First-principles data

| formula | space group | system | functional | remark | result |
|---|---|---|---|---|---|
| 2×1-reconstructed Si(100) slab with both atoms of every dimer singly Cl-terminated | - | surface Cl atom (bonded to Si of the adsorbate; 1.7 Å above the adsorbate-free surface's top heavy atom) beside reacted SiH2 (turned into ClH2Si (with Cl from the slab, on Si)), adsorbed at an areal density of 0.85/nm² | r²SCAN on r²SCAN+rVV10 geometries | other products may be lower | ground-state Bader charge of Cl -0.75 e; final-state Bader charge of Cl, including the core-hole charge 0.02 e |
| cleavage of the Si-H bond of SiH(CH$_3$)$_2$-H (a cluster model of hydrogen-rich SiC or SiCO) by HF$_2$⁻ in aqueous solution | - | 3 more waters included explicitly, 1 mol dm⁻³ etchant, proceeds directly with no adduct | r²SCAN-D4/SMD//B3LYP-D4 | this method missed its lab check | ΔG‡(25 °C, largest rise from reactants or any earlier minimum) 77.5 kJ mol⁻¹; base-10 logarithm of the per-bond Eyring rate in s⁻¹ at 25 °C and an etchant concentration of 1 mol L⁻¹ -0.8 |
| non-polar orthorhombic (Pbcn) Hf0.5Zr0.5O2 with Ti on 12.5% of the cation sites | - | clamped to the polar phase's (001) plane at 0% biaxial strain, in its own lowest orientation, one quasi-random Hf14Zr14Ti4O64 cell | GGA-PBEsol | not checked against measurements | energy relative to the polar orthorhombic Pca2_1 film 63.8 meV per formula unit |
| Y-doped BaTiO$_3$ perovskite with 1 Y on Ti sites and 1 interstitial hydrogen per 8 f.u. | - | most stable of the configurations tested, unstressed, P1 space group | DD-PBE0 on r²SCAN+rVV10 geometries | not checked against measurements | calculated electronic band gap 4.19 eV |
| Mg substituting for Al at the coincidence interface of Al-terminated θ-CuAl2(001) with two sheets of graphene | - | solute on the most open Al site, interfacial coverage 1 atom / 1.08 nm², surface cells matched 3:20, rotation 15°, graphene strained 3.5% and -0.4% | r²SCAN+rVV10 | not checked against measurements; an idealized interface, with no sites tried inside the graphene | E$_{seg}$ relative to a substitutional site in bulk CuAl$_2$ (negative if bound) -0.40 eV |
| single adatom of Cr at a step of type A (square microfacet) on Ag(111) | - | - | r²SCAN+rVV10 | this method missed its lab check on metal adatoms | E$_{ads}$ at the step foot (vs. free atom, negative = bound) -2.517 eV |
| monoclinic HfO$_2$ with a fluorinated (001) face carrying bridging fluorine at an areal density of 7.6 nm⁻² | - | F atom (bonded to C; one of 2 alike) of intact adsorbed CHF3, adsorbed at an areal density of 0.95/nm² | r²SCAN ΔSCF on r²SCAN+rVV10 geometries | not checked against measurements; one of several forms of this termination; the surface is metastable, as it has a lower form | F 1s XPS chemical shift referenced to the F atom bonded to C in the free CHF$_3$ molecule -0.26 eV; initial-state contribution to the F 1s core-level shift relative to F bonded to C in gas-phase CHF$_3$ 0.79 eV; core-hole screening part of the F 1s CLS relative to F bonded to C in an isolated CHF$_3$ molecule -1.05 eV |
| Ni$_3$Si | Pm-3m | iodine trapped by the nickel vacancy, I coordinated by 11 Ni and 1 Si, one Si displaced from its lattice site onto the Ni sublattice | r²SCAN | - | nearest I–Ni separation 2.44 Å; nearest I–Si separation 2.76 Å; I–vacancy distance (vacancy on the nearest ideal Si site) 0.17 Å |
| bare ZrN(100) following fluorine adsorption, 14.3 × 10¹⁴ cm⁻² F added | - | 0.84 nm² surface cell | r²SCAN+rVV10 | a rebuilt layer, which a real surface needn't reach; the slab may be too thin | mean Bader charge before modification of surface Zr bonded to 1 F of the added atoms 1.99 e; ⟨q$_{Bader}$⟩ after modification, surface Zr coordinated by 1 added F 2.42 e; average initial length of the Zr–N back bonds left unbroken by the modification, for surface Zr atoms that bond to 1 added F 2.268 Å; average backbond length to N after the modification for surface Zr bound to 1 of the added F (intact backbonds only) 2.274 Å |
| bare monoclinic WO3(001) | - | ordered monolayer of the carboxylic acid C12H22O2 (R-COOH → RCOO* + H*, R = undec-10-enyl, H* on a surface anion), 1.84 molecules per nm², 1 per cell | rev-vdW-DF2 | this kind of calculation missed its lab check; protons moved, so the layer isn't quite the equation's product | z$_{max}$(molecules) − z$_{max}$(uncoated surface), excluding H atoms 5.7 Å |
| oxygen vacancy with incorporated nitrogen near the interface between amorphous HfO$_2$ and the amorphous SiO$_2$ beneath it | - | at a depth of 1.2 Å in amorphous HfO$_2$ from interface 1 | r²SCAN | one site in one model; a metastable level in HSE06; includes a wider rearrangement of the stack; an unsure charge correction; the same calculation in HSE06 missed its lab check | ε(+3/+2) − E$_{VBM}$, a-HfO$_2$ 0.55 eV |
| (101)-oriented alpha-cristobalite SiO$_2$ with 4.9 Q3 Si-OH surface sites per nm² | - | band of the Si-O stretch of OH bonded to Si (mixed with the bend of OH bonded to Si; motion of the slab's own bonds; the lower in wavenumber of 2 such; one mode per cell) at the reacting site before the step Ga-O-H* + HfCl4 → Ga-O-HfCl3* + HCl (earlier: GaMe3 binds at O-H and loses Me as CH4, then H2O replaces the grafted group's Me with OH, releasing CH4 (twice)), cell area 1.6 nm² | GGA-PBEsol | another conformer than in r2SCAN+rVV10 | average interatomic distance in the bonds that stretch 1.641 Å |
| insertion reaction Pt(CH$_3$)$_2$(CO)$_2$ + SiHCl → Pt(SiHClCH$_3$)(CH$_3$)(CO)$_2$ in the gas phase | - | - | ωB97X-D3(BJ) | - | ΔS$_{rxn}$ at 298 K and 1 bar -174.9 J/(mol K); change in zero-point energy on reaction 10.7 kJ mol⁻¹ |
| amorphous InGaZnO$_4$ with 6.9 OH/nm² | - | band of the O-H stretch of OH bonded to Ga and Ti (one mode per cell) at the reacting site after the step O-H* + TiCl4 → O-TiCl3* + HCl, cell area 1.2 nm² | r²SCAN+rVV10 | not checked against measurements; one small patch, and a learned potential made the glass; the product may have lower forms | IR band intensity per simulation cell (electric field along the surface normal) 28 km/mol |
| otherwise adsorbate-free Ge(001)-(2×1) | - | reaction CH3* → CH2* + H* (decomposition of an adsorbed fragment; the group's H moves to a surface Ge atom that is three or more bonds from its site) at the two atoms of one dimer (Ge-CH3 and Ge-H), 2.56 nm² surface cell | r²SCAN+rVV10 | - | zero-point energy difference between transition state and initial state -0.20 eV |
| Al$_3$Zr | I4/mmm | freestanding 2.8 nm (001) film, D0₂₃, 19 layers, double-sided Al termination with the cleavage plane 2.14 Å above the next Al/Zr layer, 300 K, conduction along [010] | PBEsol + non-self-consistent spin-orbit coupling on rescaled r²SCAN geometries | not checked against measurements | ballistic-limit G/W 16.7 G₀/nm; ballistic electrical conductance divided by cross-section area 0.464 ×10¹⁵ S/m²; ballistic conductance per unit area relative to bulk 1.05; bulk-normalized conductivity (CRTA, same τ as bulk) 0.951 |